Calculated properties

Zr6Co16Al7 [Fm-3m]
functional: DFT-r2SCAN
nearest neighbours (Co–Al): 2.39 Å
nearest neighbours (Zr–Co): 2.75 Å

LaPt2Rh [R-3m, No. 166]
functional: DFT-r2SCAN
nearest neighbours (Rh–Pt): 2.67 Å
nearest neighbours (La–Pt): 3.12 Å
nearest neighbours (La–Rh): 3.12 Å

BaRb2S7U2 [I4/mmm, No. 139]
functional: r²SCAN+rVV10
nearest neighbours (U–S): 2.45 Å
nearest neighbours (Rb–S): 3.32 Å
nearest neighbours (Ba–S): 3.50 Å

Ga3Mg2Pd [P6_3/mmc, No. 194]
functional: DFT-r2SCAN
nearest neighbours (Ga–Ga): 2.57 Å
nearest neighbours (Pd–Ga): 2.62 Å
nearest neighbours (Mg–Ga): 3.02 Å

B2GaHf2Ru5 [P4/mbm, No. 127]
functional: DFT-r2SCAN
nearest neighbours (Ru–B): 2.19 Å
nearest neighbours (Ru–Ga): 2.60 Å
nearest neighbours (Hf–B): 2.63 Å

CaCuScTe3 [C2/m]
functional: r²SCAN+rVV10
nearest neighbours (Cu–Te): 2.58 Å
nearest neighbours (Sc–Te): 2.90 Å
nearest neighbours (Ca–Te): 3.10 Å

Ga2La5Sn5 [C2/m, No. 12]
functional: DFT-r2SCAN
nearest neighbours (Ga–Sn): 2.67 Å
nearest neighbours (Sn–Sn): 3.07 Å
nearest neighbours (La–Ga): 3.24 Å
nearest neighbours (La–Sn): 3.27 Å

F4Sn [Ccce, No. 68]
functional: r²SCAN+rVV10
nearest neighbours (Sn–F): 2.07 Å

CrLiMgO4 [Cmcm, No. 63]
functional: r²SCAN+U
nearest neighbours (Cr–O): 1.66 Å
nearest neighbours (Li–O): 1.93 Å
nearest neighbours (Mg–O): 2.09 Å

CsH2PtRb [R3m, No. 160]
functional: r²SCAN+rVV10
nearest neighbours (Pt–H): 1.65 Å
nearest neighbours (Rb–H): 2.84 Å
nearest neighbours (Cs–H): 2.95 Å

Nb3MoTe8 [Pm]
functional: r²SCAN+rVV10
nearest neighbours (Mo–Te): 2.73 Å
nearest neighbours (Nb–Te): 2.78 Å

BiK3S6Y2 [C2/m, No. 12]
functional: r²SCAN+rVV10
nearest neighbours (Y–S): 2.76 Å
nearest neighbours (Bi–S): 2.83 Å
nearest neighbours (K–S): 3.13 Å

K6SnI8 [Fm-3m]
functional: r²SCAN+rVV10
nearest neighbours (Sn–I): 3.21 Å
nearest neighbours (K–I): 3.48 Å

Ge6Ho4Ir7 [Im-3m, No. 229]
functional: DFT-r2SCAN
nearest neighbours (Ir–Ge): 2.57 Å
nearest neighbours (Ho–Ir): 2.94 Å

Fe2CoPt3 [Cmmm]
functional: DFT-r2SCAN
nearest neighbours (Co–Pt): 2.65 Å
nearest neighbours (Fe–Pt): 2.66 Å

Co2O6Sr3 [C2/m, No. 12]
functional: r²SCAN+U
nearest neighbours (Co–O): 1.87 Å
nearest neighbours (Sr–O): 2.47 Å